First-principles data

When Y2MoO5 [P4/m] is calculated with r2SCAN, the total magnetic moment per atom is 0.00 μ_B/atom.

When Mg2VO4 [I41/amd] is calculated with r2SCAN+U (remark: the magnetic order is undecided), the total magnetic moment per atom is 0.14 μ_B/atom.

We ran r2SCAN on BaCr5Fe3 [P4/nmm] (remark: the magnetic order is undecided) and found that its total magnetic moment per atom is 0.37 μ_B/atom.

When PdTe2O5 [C2/c] is calculated with HSE06+D3, the total magnetic moment per atom is 0.00 μ_B/atom.

When La2BiS5 [P21/m] is calculated with r2SCAN+rVV10, the total magnetic moment per atom is 0.00 μ_B/atom.

When AgSc2O2(PO4) [Pna21] is calculated with r2SCAN+rVV10, the total magnetic moment per atom is 0.00 μ_B/atom.

When Ba2Ru2O7 [Ima2] is calculated with r2SCAN, the total magnetic moment per atom is 0.00 μ_B/atom.

We ran r2SCAN on HfN2 (hafnium dinitride) [I4/mcm] and found that its total magnetic moment per atom is 0.00 μ_B/atom.